{"compound": "distorted cubic TaN(100), bare", "system": "full inhibitor layer of trimethoxy(propyl)silane (bound by Si(nPr)(OMe)3 → SiC6H15O3* + ½ H2), 1.54 nm² cell, 1.3 molecules per nm²", "method": "r2SCAN+rVV10", "remark": "its electronic state is in doubt", "mean Si–N bond distance between adsorbate and surface [Å]": 1.78, "mean C–Ta bond distance between adsorbate and surface [Å]": 2.36, "mean O–Ta bond distance between adsorbate and surface [Å]": 2.18, "Bader charge of the largest adsorbed moiety of a molecule, averaged over the molecules [e]": -0.50, "change in surface dipole moment per simulation cell from the uninhibited surface (positive when its positive end faces outward) [e Å]": 0.74}